When an O atom (neighbours Ga at 1.81 Å (which has 4 O), Zn at 1.84 Å (4 O), Zn at 1.95 Å (4 O)) in gallium zinc oxide (amorphous, 2 Ga per 1 Zn) (defect-free, melt-quenched sample 5, broadened by 1 eV, energy scale aligned to the experimental peak of ZnO) is calculated with r²SCAN with half a core hole (remark: such values missed their lab check; a learned potential made the glass), the onset of the O K-edge absorption (where the cross-section reaches 0.25 Mb) is 532.59 eV, the centroid of the O K-edge absorption (over 528 to 548 eV) is 539.17 eV, the peak energy of the O K-edge absorption (1st of 3 peaks) is 536.4 eV, the peak energy of the O K-edge absorption (2nd of 3 peaks) is 541.0 eV and the peak energy of the O K-edge absorption (3rd of 3 peaks) is 545.3 eV.

We ran LAK with a full core hole on r²SCAN geometries on an O atom (neighbours Ga at 1.83 Å (which has 4 O), Zn at 1.90 Å (3 O), Zn at 1.96 Å (4 O)) in gallium zinc oxide (amorphous, 1 Ga per 1 Zn) (defect-free, melt-quenched sample 5, broadened by 1 eV, energy scale aligned to the experimental peak of ZnO) (remark: such values missed their lab check; a learned potential made the glass) and found that its onset of the O K-edge absorption (where the cross-section reaches 0.25 Mb) is 531.94 eV, its centroid of the O K-edge absorption (over 528 to 548 eV) is 538.18 eV, its peak energy of the O K-edge absorption (1st of 3 peaks) is 533.7 eV, its peak energy of the O K-edge absorption (2nd of 3 peaks) is 537.3 eV and its peak energy of the O K-edge absorption (3rd of 3 peaks) is 543.2 eV.